First-principles data

Compound  Symmetry  Case  Functional  Result
InTeS2  R-3m, #166  -  HSEsol  DOS within ~0.2 eV of EF 0.297 states/eV per atom; mean Fermi speed 6.154 10⁵ m/s
Pt5Ni4  -  (001)-oriented film, thickness ≈ 8 Å, indexed as {210} in the underlying cubic cell, Cu substituted for the outermost Ni  MVS  DOS within ~0.2 eV of EF 0.895 states/eV per atom; near-EF spin polarization -52.77 %; largest on-site spin moment 0.844 Bohr magnetons
Pd6InBi2(10-10) surface  P-62m, #189  13.0 Å thick film  DFT (r2SCAN)  DOS within ~0.2 eV of EF 0.324 states/eV per atom
Hf2TiCrN4(100) surface  I-4m2, #119  6.6 Å thick film  hybrid DFT (HSE06)  DOS within ~0.2 eV of EF 0.151 states/eV per atom; largest on-site spin moment 3.241 Bohr magnetons